Simulation summary

Rh (Fm-3m), free-standing 1.76 nm thick (111) film, 8 atomic layers, with 8 H atoms/nm² adsorbed in an ordered layer on the top face, 300 K, current along [10-1] by PBEsol on rescaled r2SCAN geometries (remark: not checked against measurements; functionals differ widely on its moments) → ballistic-limit G/W 38.1 G₀/nm, ballistic conductance per unit area 1.69 ×10¹⁵ S/m², ballistic G/A as a fraction of the bulk value 0.726, bulk-normalized conductivity (CRTA, same τ as bulk) 0.531
NbAs (niobium monoarsenide) (I41md, tetragonal), suspended (001)-oriented film, 1.77 nm in thickness,, asymmetric slab of 12 atomic layers, ordered O adlayer (8.3 atoms/nm²) on the Nb-terminated top surface, 300 K, transport along the lower-conductivity in-plane <100> direction by PBEsol on rescaled r2SCAN geometries (remark: not checked against measurements) → G_ball/W (ΔE_F = -0.2 eV) 7.06 G₀/nm, G_ball/W (ΔE_F = -0.1 eV) 6.36 G₀/nm, G_ball/W (ΔE_F = +0.1 eV) 4.78 G₀/nm, G_ball/W (ΔE_F = +0.2 eV) 5.36 G₀/nm
CoAl (cobalt monoaluminide) (Pm-3m, cubic), suspended (110)-oriented film, 1.8 nm in thickness,, 9 atomic layers thick, [1-10] transport direction, T = 300 K by PBEsol (remark: not checked against measurements) → G_ball/W (ΔE_F = -0.2 eV) 10.8 G₀/nm, G_ball/W (ΔE_F = -0.1 eV) 9.01 G₀/nm, G_ball/W (ΔE_F = +0.1 eV) 9.69 G₀/nm, G_ball/W (ΔE_F = +0.2 eV) 12.8 G₀/nm
Ir (iridium) (Fm-3m, cubic), suspended (110)-oriented film, 1.77 nm in thickness,, 13 atomic layers thick, [001] transport direction, T = 300 K by PBEsol + non-self-consistent spin-orbit coupling on rescaled r2SCAN geometries (remark: not checked against measurements) → ballistic-limit G/W 23.4 G₀/nm, ballistic conductance per unit area 1.03 ×10¹⁵ S/m², ballistic G/A as a fraction of the bulk value 0.529, bulk-normalized conductivity (CRTA, same τ as bulk) 0.269
Ag (elemental silver) (Fm-3m, cubic), suspended (111)-oriented film, 0.95 nm in thickness,, 4 atomic layers thick, [1-21] transport direction, T = 300 K by RPBE on rescaled r2SCAN geometries (remark: not checked against measurements) → ballistic-limit G/W 10.7 G₀/nm, ballistic conductance per unit area 0.852 ×10¹⁵ S/m², ballistic G/A as a fraction of the bulk value 1.03, bulk-normalized conductivity (CRTA, same τ as bulk) 1.00
WC (tungsten monocarbide) (P-6m2, hexagonal), suspended (11-20)-oriented film, 1.75 nm in thickness,, 12 atomic layers thick, [0001] transport direction, T = 300 K by r2SCAN (remark: not checked against measurements; magnetic here, unlike the bulk, perhaps spuriously; functionals differ widely on its moments) → ballistic-limit G/W 7.84 G₀/nm, ballistic conductance per unit area 0.347 ×10¹⁵ S/m², ballistic G/A as a fraction of the bulk value 1.57, bulk-normalized conductivity (CRTA, same τ as bulk) 1.23, relative contribution of the majority spin channel to the total ballistic conductance 62 %
Al (aluminium) (Fm-3m, cubic), suspended (111)-oriented film, 0.92 nm in thickness,, 4 atomic layers thick, [1-21] transport direction, T = 300 K by r2SCAN (remark: not checked against measurements) → ballistic-limit G/W 16.3 G₀/nm, ballistic conductance per unit area 1.37 ×10¹⁵ S/m², ballistic G/A as a fraction of the bulk value 0.964, bulk-normalized conductivity (CRTA, same τ as bulk) 0.794
CoSi2 (cobalt disilicide) (Fm-3m, cubic), suspended (100)-oriented film, 0.71 nm in thickness,, 5 atomic layers, Si-terminated on both sides, ordered F adlayer of 7.1 atoms/nm² on the top surface, T = 300 K, transport along [001] by r2SCAN (remark: not checked against measurements) → G_ball/W (ΔE_F = -0.2 eV) 7.55 G₀/nm, G_ball/W (ΔE_F = -0.1 eV) 6.96 G₀/nm, G_ball/W (ΔE_F = +0.1 eV) 6.76 G₀/nm, G_ball/W (ΔE_F = +0.2 eV) 6.58 G₀/nm
Ta (tantalum metal) (Im-3m, cubic), suspended (110)-oriented film, 0.7 nm in thickness,, 3 layers of atoms, upper face decorated with ordered nitrogen adatoms (6.5 nm⁻²), J ∥ [1-1-1], T = 300 K by PBEsol + non-self-consistent spin-orbit coupling on rescaled r2SCAN geometries (remark: not checked against measurements) → G_ball/W (ΔE_F = -0.2 eV) 8.28 G₀/nm, G_ball/W (ΔE_F = -0.1 eV) 8.17 G₀/nm, G_ball/W (ΔE_F = +0.1 eV) 7.53 G₀/nm, G_ball/W (ΔE_F = +0.2 eV) 8.55 G₀/nm
IrAl intermetallic (Pm-3m, cubic), suspended (100)-oriented film, 0.75 nm in thickness,, 5-atomic-layer slab, Al termination on both surfaces, 300 K, current ∥ [010] by PBEsol on rescaled r2SCAN geometries (remark: not checked against measurements) → ballistic-limit G/W 5.56 G₀/nm, ballistic conductance per unit area 0.576 ×10¹⁵ S/m², ballistic G/A as a fraction of the bulk value 1.68, bulk-normalized conductivity (CRTA, same τ as bulk) 0.932, percentage of ballistic conductance from the spin channel that dominates transport 50 %
Mo (molybdenum) (Im-3m, cubic), suspended (111)-oriented film, 0.46 nm in thickness,, 5 atomic layers thick, [10-1] transport direction, T = 300 K by RPBE on rescaled r2SCAN geometries (remark: not checked against measurements; very sensitive to the Fermi level) → ballistic-limit G/W 1.62 G₀/nm, ballistic conductance per unit area 0.274 ×10¹⁵ S/m², ballistic G/A as a fraction of the bulk value 0.235, bulk-normalized conductivity (CRTA, same τ as bulk) 0.0693
NiAl (nickel monoaluminide) (Pm-3m, cubic), suspended (111)-oriented film, 1.07 nm in thickness,, 13 atomic layers, Al-terminated on both sides, ordered F adlayer of 7.1 atoms/nm² on the top surface, T = 300 K, transport along [10-1] by PBEsol on rescaled r2SCAN geometries (remark: not checked against measurements) → ballistic-limit G/W 9.46 G₀/nm, ballistic conductance per unit area 0.682 ×10¹⁵ S/m², ballistic G/A as a fraction of the bulk value 0.661, bulk-normalized conductivity (CRTA, same τ as bulk) 0.536, ballistic conductance relative to the clean film along the same crystal direction 0.998
MoSi2 (moly disilicide) (I4/mmm, tetragonal), suspended (110)-oriented film, 0.68 nm in thickness,, 3 atomic layers thick, [1-1-1] transport direction, T = 300 K by RPBE on rescaled r2SCAN geometries (remark: not checked against measurements) → G_ball/W (ΔE_F = -0.2 eV) 7.03 G₀/nm, G_ball/W (ΔE_F = -0.1 eV) 5.76 G₀/nm, G_ball/W (ΔE_F = +0.1 eV) 4.32 G₀/nm, G_ball/W (ΔE_F = +0.2 eV) 3.46 G₀/nm
Co (Fm-3m), free-standing 0.52 nm thick (100) film, 3 atomic layers, 300 K, current along [011] by PBEsol (remark: not checked against measurements) → G_ball/W (ΔE_F = -0.2 eV) 10.9 G₀/nm, G_ball/W (ΔE_F = -0.1 eV) 11.8 G₀/nm, G_ball/W (ΔE_F = +0.1 eV) 13.7 G₀/nm, G_ball/W (ΔE_F = +0.2 eV) 13.5 G₀/nm
Cu (copper) (Fm-3m, cubic), suspended (111)-oriented film, 0.62 nm in thickness,, 3 layers of atoms, upper face decorated with ordered nitrogen adatoms (9 nm⁻²), J ∥ [1-21], T = 300 K by r2SCAN (remark: not checked against measurements; the adsorbed layer is unstable against desorbing as molecules) → ballistic-limit G/W 6.32 G₀/nm, ballistic conductance per unit area 0.790 ×10¹⁵ S/m², ballistic G/A as a fraction of the bulk value 0.700, bulk-normalized conductivity (CRTA, same τ as bulk) 0.363, ballistic conductance relative to the clean film along the same crystal direction 0.663
RuAl (ruthenium monoaluminide) (Pm-3m, cubic), suspended (110)-oriented film, 0.63 nm in thickness,, 3 layers of atoms, upper face decorated with ordered chlorine adatoms (7.9 nm⁻²), J ∥ [1-10], T = 300 K by r2SCAN (remark: not checked against measurements; magnetic here, unlike the bulk, perhaps spuriously; functionals differ widely on its moments; the adsorbed atoms are so close that they probably repel and overlap) → G_ball/W (ΔE_F = -0.2 eV) 5.20 G₀/nm, G_ball/W (ΔE_F = -0.1 eV) 4.11 G₀/nm, G_ball/W (ΔE_F = +0.1 eV) 3.28 G₀/nm, G_ball/W (ΔE_F = +0.2 eV) 3.17 G₀/nm